compound & symmetry & functional & shear modulus G [GPa] & tensile modulus [GPa] \\
\hline
LuScPdB3C3Bi & R3, No. 146 & r2SCAN meta-GGA & 61 & 155 \\